Computed values

NdNiSb2 in P4/nmm, tetragonal by DFT (r2SCAN) => E_form -0.80 eV per atom
BaCd2O3 in Immm, orthorhombic by DFT (r2SCAN) => E_form -1.77 eV per atom
YAg2Ga in Pmma, orthorhombic by DFT (r2SCAN) => E_form -0.24 eV per atom
Ti3RuO8 in Pmmm, orthorhombic by DFT (r2SCAN) => E_form -2.77 eV per atom
Ca2Hf7O16 in P-31c, trigonal by DFT (r2SCAN) => E_form -3.74 eV per atom
ordered Mg0.5Zn0.5As in Pca2_1, orthorhombic by r²SCAN+rVV10 => E_form -0.38 eV per atom
Sr2Cu2CoO2S2 in I4/mmm, tetragonal by DFT (r2SCAN) => E_form -1.56 eV per atom
Zr2Ge2SbTe in P4/nmm by r²SCAN+rVV10 => E_form -0.81 eV per atom
ScP5O14 in Pnma, orthorhombic by DFT (r2SCAN) => E_form -2.46 eV per atom
Mg2HfSn2Se8 in C2/m, monoclinic by r²SCAN+rVV10 => E_form -0.98 eV per atom
CsTi50 in I4/m, tetragonal by DFT (PBEsol) => E_form 0.16 eV per atom
GaTaW8Se6S12 in P6_3/mmc, hexagonal by r²SCAN+rVV10 => E_form -0.80 eV per atom
Sr3AlN3 in C2/m by r²SCAN+rVV10 => E_form -1.05 eV per atom
BeZrTe in Cmcm, orthorhombic by DFT (r2SCAN) => E_form -0.75 eV per atom
orthorhombic BeSiN2 in Pna21 by DFT (r2SCAN) => E_form -1.39 eV per atom
Re3TcGa2Al2Si4 in P4mm, tetragonal by DFT (r2SCAN) => E_form -0.47 eV per atom
MnNiAs in P-62m, hexagonal by DFT (r2SCAN) => E_form -0.40 eV per atom
YbAgGa2 in Pnma, orthorhombic by DFT (r2SCAN) => E_form -0.51 eV per atom
TaIr4Ge in I4/mmm, tetragonal by DFT (r2SCAN) => E_form -0.45 eV per atom
Pd17Se2 in Amm2, orthorhombic by DFT (r2SCAN) => E_form -0.06 eV per atom
Hf8Cu5Pb2 in I4/mmm, tetragonal by DFT (r2SCAN) => E_form -0.11 eV per atom
TlCuCd2S4 in Pmn21 by r²SCAN+rVV10 => E_form -0.53 eV per atom
LaNi2Si2O in I4/mmm, tetragonal by DFT (r2SCAN) => E_form -1.27 eV per atom
Cd5(BO3)2F4 in P2_1/c, monoclinic by hybrid DFT (HSE06) => E_form -1.98 eV per atom